Calculated properties

delta′-NbN [P6₃/mmc, #194] / optPBE-vdW / calculated energy gap 0.00 eV; vs experiment: NbN (phase not stated): band gap 0 eV (a metal, no gap)
BaBiSeS [R3m, #160] / DFT-LDA / calculated energy gap 0.00 eV
scheelite-type BaWO₄, I41/a starting geometry / DFT (PBEsol) / calculated energy gap 4.61 eV
SrNiYTaO₆ [F-43m, #216] / r2SCAN meta-GGA / calculated energy gap 2.07 eV
Fe5GaZn2 [P4/mmm] / PBEsol+DMFT / calculated energy gap 0.00 eV
HfWN2 [P-6], +0.8% biaxial strain in the (10-10) plane / DFT-LDA / calculated energy gap 0.00 eV
Sr6TaO8 [Fm-3m], -1% biaxial strain in the (001) plane / HSE06 hybrid DFT / calculated energy gap 0.00 eV
In₇N₃As₃Sb [Imm2, #44] / HSE06 hybrid DFT / calculated energy gap 0.00 eV
Ar [P6₃/mmc, #194], 8 GPa / B3PW91 / calculated energy gap 11.60 eV; vs experiment: Ar (solid) at ambient pressure: band gap 14.2 eV (ionization to conduction band bottom)
Ba₂SnZr₃O₉ [P4/mmm, #123] / DFT (PBEsol) / calculated energy gap 3.09 eV
stannite-type Cu₂CdGeTe₄ / HSE06 hybrid DFT / calculated energy gap 0.68 eV
BeHg₂SSe₂ [P3m1, #156] / HSE06 hybrid DFT / calculated energy gap 0.00 eV
ordered Ta₀.₅Nb₀.₅CoAg₂ [P-4m2, #115] / r2SCAN meta-GGA / calculated energy gap 0.00 eV
Ag₂PdF₃Br [Amm2, #38] / HSE06 hybrid DFT / calculated energy gap 1.95 eV
BaCoSeSO₈ [Cm, #8], uud state / DFT (PBEsol) / calculated energy gap 0.00 eV
NiCuAl4 [P3m1], -1% biaxial strain in the (10-10) plane / SCAN+rVV10 / calculated energy gap 0.00 eV